{"formula": "AgCuTl2Cl6", "sg": "I4/mmm, No. 139", "case": "Tl-site Ga (Ga_Tl), 1 of 8 replaced", "xc": "DFT-PBEsol", "density of electronic states g(E) within roughly 0.4 eV on either side of the Fermi level [states/eV per atom]": 0.246}
{"formula": "MnFeZrSi2", "sg": "I-4m2, No. 119", "case": "Zr-site Ti (Ti_Zr), 1 of 5 replaced", "xc": "r2SCAN+rVV10", "density of electronic states g(E) within roughly 0.4 eV on either side of the Fermi level [states/eV per atom]": 0.447, "spin polarization near the Fermi level [%]": 17.10, "total magnetic moment per cell [μ_B]": 24.01, "highest spin magnetic moment among all atomic sites [μ_B]": 2.759}
{"formula": "Mo2IrRh5", "sg": "Amm2, No. 38", "xc": "DFT-r2SCAN", "unit-cell parameter a [angstrom]": 4.346, "b [angstrom]": 5.460, "lattice constant c [angstrom]": 9.482}
{"formula": "GaO", "case": "thin film exposing the (110) face, thickness of about 9 Å, with substitution of the outermost Ga by In", "xc": "DFT-HSE06", "remark": "doubtful: this k-mesh is coarse for a metal", "work function [eV]": 4.80}
{"formula": "Co6BSn2", "sg": "Fm-3m, No. 225", "case": "(111) facet, film 17.2 angstroms in thickness", "xc": "DFT-PBEsol", "calculated bandgap energy [eV]": 0.00}
{"formula": "Hf3Au2CuAl3", "sg": "P-62m", "xc": "optPBE-vdW", "remark": "doubtful: it includes the strain energy of another functional's geometry", "formation enthalpy [eV/atom]": -0.49}
{"formula": "TaMoS3Te", "sg": "P2/m, No. 10", "case": "freestanding sheet, 3L", "xc": "DFT-HSE06", "remark": "doubtful", "work function [eV]": 5.11}
{"formula": "MgMn2O8", "sg": "P-3m1, No. 164", "case": "freestanding sheet, layer count 1", "xc": "HSEsol", "calculated bandgap energy [eV]": 3.07}